Computed values

tetragonal (P42/nmc) HfO2 with Cr on 18.8% of the cation sites and compensating vacancies on 4.69% of the O sites, stress-free, one quasi-random Hf26Cr6O61 cell by r2SCAN+rVV10 (remark: the tetragonal cell is distorted, and is tetragonal only on average) → effective coordination of Cr atoms 5.4, mean interatomic distance from Cr to its bonded neighbors 1.997 angstrom, effective coordination of Hf atoms 6.6, mean interatomic distance from Hf to its bonded neighbors 2.127 angstrom, effective coordination of O atoms 3.3, mean interatomic distance from O to its bonded neighbors 2.103 angstrom